Computed values

Ba2SrO3 (#70), T = 300 K by r2SCAN meta-GGA -> lattice thermal conductivity within one 100 nm grain (a) 1.8 W/(m K), lattice thermal conductivity within one 100 nm grain (b) 1.7 W/(m K), lattice thermal conductivity within one 100 nm grain (c) 1.5 W/(m K)